First-principles data

A C atom (bonded to H, O and 2 C) of intact adsorbed AlMe2(OiPr) on amorphous InGaZnO4 with 6.9 OH per nm² (coverage 0.86 per nm²) was studied in PBEsol ΔSCF on r²SCAN+rVV10 geometries (remark: not checked against measurements; one small patch, and a learned potential made the glass; the surface is metastable, as it has a lower form; a bond of the surface opens), where its ΔBE(C 1s) vs. C bonded to H, O and 2 C in AlMe2(OiPr)(g) equals -0.58 eV.
The reaction O-H* + SiH3(NiPr2) → O-SiH3* + HNiPr2 (first ligand exchange) on alpha-cristobalite SiO2 (101) surface, single silanol coverage 4.9 /nm² (in-plane supercell area 1.63 nm²) was studied in r²SCAN+rVV10 (remark: this method missed its lab check on barriers), where its activation barrier relative to the adsorbed state equals 0.35 eV, its ΔE_TS with reactants at infinite separation as reference equals -0.47 eV, its reverse activation energy from the adsorbed products equals 0.73 eV and its overall energy barrier including desorption (largest rise from any state to a later one) equals 0.45 eV.